Calculated properties

- rhombohedral In1 Sr1 Zn2 [R3m], (11-20) surface plane, 6.6-Å-thick slab: r2SCAN+SOC work function Φ 3.44 eV
- Nb2Ru [P-3m1], (11-20) surface, 6.7 Å film: DFT (PBEsol) work function Φ 4.57 eV
- Mo1 S6 W1 Zr1, neutral molybdenum antisite on the sulfur site (next to 2 Mo and 1 W) in a sheet, 27-atom supercell: DFT (PBEsol) (remark: doubtful) work function Φ 5.66 eV
- triclinic Nb5 Ta8 [P-1], (100) surface plane, 5.2-Å-thick slab: r2SCAN meta-GGA work function Φ 4.00 eV